Computed values

When NaCdAsO4 in I-4 is calculated with PBEsol, the E_form is -1.4 eV/atom. We ran MS-B86bl on trigonal Al2In2NP3 in P3m1, no. 156 and found that its E_form is -0.2 eV/atom. We ran r²SCAN on monoclinic SnPb2SrTe3S in Pm, no. 6 and found that its E_form is -0.8 eV/atom. We ran r²SCAN on HfZr3SiO10 in R3m and found that its E_form is -3.3 eV/atom. When CsGeBi in P63mc is calculated with HSE06 (remark: doubtful: it includes the strain energy of another functional's geometry), the E_form is -0.2 eV/atom. When Mn2IrCo2CuAl2 in I222 is calculated with PBEsol, the E_form is -0.3 eV/atom. When Sr2MoCdO6 in Fm-3m is calculated with HSE06 (remark: doubtful: it includes the strain energy of another functional's geometry), the E_form is -2.2 eV/atom. We ran r²SCAN on orthorhombic Ga3InAs2Sb2 in Pmm2, no. 25 and found that its E_form is -0.3 eV/atom. When monoclinic ruthenium palladium nickel silicide (RuPd2NiSi4) in Pm, no. 6 is calculated with optB88-vdW (remark: doubtful: it includes the strain energy of another functional's geometry), the E_form is -0.4 eV/atom. When rhombohedral intermetallic CuInSn6 in R-3, no. 148 is calculated with optB88-vdW (remark: doubtful: it includes the strain energy of another functional's geometry), the E_form is 0.1 eV/atom. When tetragonal ordered AlP0.5As0.5 in P4/mmm, no. 123 is calculated with RPA@r2SCAN, the E_form is -0.3 eV/atom. We ran LAK on orthorhombic magnesium yttrium oxide (MgY2O4) in Cmce, no. 64 (remark: doubtful: it includes the strain energy of another functional's geometry) and found that its E_form is -3.5 eV/atom. When tetragonal strontium gallium sulfide (Sr3Ga2S6) in I4/mmm, no. 139 is calculated with vdW-DF, the E_form is -1.6 eV/atom. When hexagonal AgMo4GeC2 in P-6m2, no. 187 is calculated with HSE06, the E_form is 0.1 eV/atom. We ran PBEsol on Ir3PtPd3Al in C2/c and found that its E_form is -0.1 eV/atom. We ran rev-vdW-DF2 on monoclinic PtZrHfS3Se3 in Cm, no. 8 and found that its E_form is -1.1 eV/atom.